Calculated properties

When GaMo2C (R3m, rhombohedral) is calculated with PET-OMAD-S (machine-learned potential), the frequency of the lowest Γ-point optical mode (negative values denote imaginary frequencies) is 120.4 cm^-1. When LiNaGeTeO6 (R3, rhombohedral) (-1% biaxial strain in the (0001) plane) is calculated with DFT-PBEsol, the atomic volume is 11.6 Å³ per atom. We ran LDA+U on copper(II) niobate (CuNb2O6) (P42/mnm, tetragonal) and found that its magnetic moment per atom is 0.11 μB/atom. When RhCo (Pnma, orthorhombic) (on the lattice of CoNi) is calculated with DFT-r2SCAN, the N(E) within ~0.2 eV of EF is 1.049 states/eV per atom, the spin polarisation near the Fermi level is 16.74 % and the max. atomic spin moment ms is 1.850 μ_B.